First-principles data

Compound  Symmetry  System  Theory  Remark  Result
calcium thiogallate (CaGa2S4)  Fddd, No. 70  Mg_{Ga}, site 32h at 0.09 0.3 0.25  r2SCAN with HSE06 band edges  further charges may be stable  (0/-) level relative to the valence band maximum 0.65 eV; (0/-) level's depth below the conduction band minimum 3.30 eV
Bi6O20P4Sr  P-1, No. 2  Cl_{O}, site 2i at 0.32 0.91 0.9  hybrid DFT (HSE06)  further charges may be stable  (+/-) level relative to the valence band maximum 4.07 eV; (+/-) level's depth below the conduction band minimum 0.86 eV